Computed values

According to MS2, La2 Ni3 (#64) (-1% uniaxial strain along [001]) has a DOS near EF (about ±0.2 eV) of 0.819 states/eV per atom.